First-principles data

PBEsol+D3(BJ) predicts that tetragonal AlIn2BN4 (I-4, tetragonal) (+1% uniaxial strain along [110]) has a total energy per atom referenced to zero strain of 0.867 meV per atom and an axial stress under uniaxial loading (tensile positive) of 2.510 GPa.
DFT-r2SCAN gives orthorhombic AlBN2 (Pmc2_1, orthorhombic) (-1.2% biaxial strain in the (100) plane) a total energy per atom referenced to zero strain of 5.297 meV per atom and an average in-plane normal stress (+ tensile, − compressive) of -8.531 GPa.
DFT-PBEsol predicts that cubic GeSi5N8 (F-43m, cubic) (-1.6% uniaxial strain along [111]) has a total energy per atom referenced to zero strain of 4.798 meV per atom and an axial stress under uniaxial loading (tensile positive) of -11.31 GPa.
PET-OMat-S (machine-learned potential) predicts that La2PtPdP2 (P-6m2) (+2% biaxial strain in the (0001) plane) has a total energy per atom referenced to zero strain of 10.63 meV per atom and an average in-plane normal stress (+ tensile, − compressive) of 3.975 GPa.
DFT-PBEsol gives orthorhombic MoScN3 (Ama2, orthorhombic) (+4.5% biaxial strain in the (100) plane, other dimensions held) a total energy per atom referenced to zero strain of 39.59 meV per atom and an average in-plane normal stress (+ tensile, − compressive) of 9.512 GPa.
PBEsol+D3 gives In4P3As (P3m1) (+0.8% uniaxial strain along [0001]) a total energy per atom referenced to zero strain of 0.596 meV per atom and an axial stress under uniaxial loading (tensile positive) of 0.913 GPa.
DFT-PBEsol predicts that chalcopyrite AGS (I-42d, tetragonal) (-1.2% uniaxial strain along [110]) has a total energy per atom referenced to zero strain of 0.662 meV per atom and an axial stress under uniaxial loading (tensile positive) of -0.840 GPa.
MS0 gives tetragonal Zr3GeO8 (I-42m, tetragonal) (+2.25% shear strain between [001] and [110]) a total energy per atom referenced to zero strain of 0.540 meV per atom and a stress in shear of 0.682 GPa.
MACE-MPA-0 (machine-learned potential) predicts that A15 RhNb3 (+1% biaxial strain in the (111) plane) has a total energy per atom referenced to zero strain of 2.877 meV per atom and an average in-plane normal stress (+ tensile, − compressive) of 2.647 GPa.
Stillinger-Weber (force field) predicts that Hg2Zn4TeSSe4 (C2) (+2.4% shear strain between [100] and [010]) has a total energy per atom referenced to zero strain of 1.283 meV per atom and a stress in shear of 0.696 GPa.
PBEsol+D3(BJ) predicts that rock-salt CdS (Fm-3m) (+4.5% uniaxial strain along [001], other dimensions held) has a total energy per atom referenced to zero strain of 15.88 meV per atom and an axial stress under uniaxial loading (tensile positive) of 5.700 GPa.
PET-OMat-S (machine-learned potential) predicts that trigonal Pb2GeSn (P3m1, trigonal) (-1.6% biaxial strain in the (0001) plane) has a total energy per atom referenced to zero strain of 3.804 meV per atom and an average in-plane normal stress (+ tensile, − compressive) of -1.042 GPa.
DFT-HSE06 predicts that tetragonal PdRuTi4 (P4/mmm, tetragonal) (-2% biaxial strain in the (001) plane) has a total energy per atom referenced to zero strain of 10.91 meV per atom and an average in-plane normal stress (+ tensile, − compressive) of -5.472 GPa.
DFT-r2SCAN gives tetragonal InCd2KSe4 (I-42m, tetragonal) (+1% biaxial strain in the (001) plane) a total energy per atom referenced to zero strain of 0.234 meV per atom and an average in-plane normal stress (+ tensile, − compressive) of 0.139 GPa.
SevenNet-l3i5 (machine-learned potential) gives cubic AlTi3C (Pm-3m, cubic) (+2.25% uniaxial strain along [110], other dimensions held) a total energy per atom referenced to zero strain of 5.705 meV per atom and an axial stress under uniaxial loading (tensile positive) of 5.404 GPa.
DFT-PBEsol gives CaMgO2 (Pmmn) (+2.4% biaxial strain in the (001) plane, other dimensions held) a total energy per atom referenced to zero strain of 12.38 meV per atom and an average in-plane normal stress (+ tensile, − compressive) of 6.823 GPa.